Relaxed structures from a DFT study of the reaction Ni(CH2CHCH2)2* → Ni(CH2CHCH2)* + CH2CHCH2* on Ni/Si-terminated NiSi(111) precovered with 1.7 CH2CHCH2 per nm²

They can include metastable forms and reference structures, such as a clean host or a free molecule. Learned potentials proposed many of the starting structures, and made any amorphous part.

A slab (C6H10Ni42Si48), relaxed in rev-vdW-DF2 with the first 51 atoms held:
106
Lattice="12.2077 0 0 -3.6401 9.4845 0 0 0 25" pbc="T T F"
Si 10.925 0.632 6
Si 5.643 3.794 6
Si 0.36 6.955 6
Ni 10.224 2.833 6.214
Ni 4.942 5.995 6.214
Ni -0.341 9.156 6.214
Si 5.426 0.475 6.349
Si 0.144 3.637 6.349
Si 7.069 6.798 6.349
Si 1.746 1.488 6.425
Si 8.671 4.65 6.425
Si 3.389 7.811 6.425
Ni 3.874 2.291 6.56
Ni -1.409 5.453 6.56
Ni 5.516 8.614 6.56
Si 8.455 1.331 6.774
Si 3.172 4.492 6.774
Si -2.11 7.654 6.774
Ni 6.365 2.25 7.511
Ni 1.083 5.412 7.511
Ni 8.008 8.573 7.511
Ni -0.119 1.743 7.78
Ni 6.806 4.905 7.78
Ni 1.523 8.066 7.78
Si 9.998 2.662 8.517
Si 4.716 5.824 8.517
Si -0.567 8.985 8.517
Ni 2.372 1.702 8.731
Ni 9.297 4.863 8.731
Ni 4.015 8.025 8.731
Si 6.102 0.357 8.942
Si 4.499 2.505 8.866
Si 0.82 3.518 8.942
Si -0.783 5.667 8.866
Si 7.745 6.68 8.942
Si 6.142 8.828 8.866
Ni 8.229 1.16 9.077
Ni 2.947 4.321 9.077
Ni -2.336 7.483 9.077
Si 0.603 0.2 9.291
Si 7.528 3.361 9.291
Si 2.246 6.522 9.291
Ni 10.721 1.119 10.028
Ni 5.438 4.28 10.028
Ni 0.156 7.441 10.028
Ni 4.236 0.612 10.296
Ni -1.046 3.773 10.296
Ni 5.879 6.934 10.296
Si 2.147 1.531 11.033
Si 9.072 4.692 11.033
Si 3.789 7.854 11.033
Ni 6.725 0.564 11.218
Ni 1.443 3.739 11.246
Ni 8.348 6.891 11.287
Si 8.848 1.346 11.42
Si 3.591 4.513 11.434
Si -1.703 7.659 11.424
Si 6.81 8.71 11.41
Si 5.191 2.37 11.499
Si -0.107 5.54 11.482
Ni 0.401 0.006 11.57
Ni 7.33 3.181 11.591
Ni 2.03 6.332 11.587
Si -0.278 2.228 11.727
Si 6.581 5.387 11.752
Si 1.34 8.554 11.795
Ni -0.772 9.454 12.544
Ni 9.765 3.086 12.586
Ni 4.45 6.309 12.618
Ni -2.02 5.744 12.842
Ni 4.954 8.938 12.814
Ni 3.301 2.604 12.851
Si 6.598 0.282 13.618
Ni 7.426 8.769 13.594
Ni 5.837 2.549 13.712
Si 1.27 3.467 13.659
Ni 0.422 5.663 13.716
Si 8.133 6.52 13.667
Ni -0.383 1.789 13.87
Ni 6.321 5.066 13.905
Si -2.675 9.419 13.947
Si 9.646 1.097 14.033
Si 7.971 3.571 14.035
Si 4.184 4.36 14.04
Si 2.545 6.41 13.956
Si -1.05 7.521 14.004
Ni 1.131 8.205 13.984
Si 4.276 0.945 14.204
Si -1.14 4.041 14.251
Si 5.773 7.327 14.293
C 9.026 1.672 15.773
C 8.833 3.196 15.761
C 10.15 3.967 15.936
H 8.078 1.164 16.011
H 9.951 5.014 16.223
C 5.431 7.388 16.19
H 4.767 8.252 16.365
H 9.773 1.369 16.53
H 8.113 3.505 16.54
H 4.886 6.472 16.468
H 10.776 3.513 16.723
C 6.714 7.512 16.939
H 7.192 8.498 16.914
H 6.9 5.505 17.607
C 7.335 6.508 17.57
H 8.289 6.658 18.076
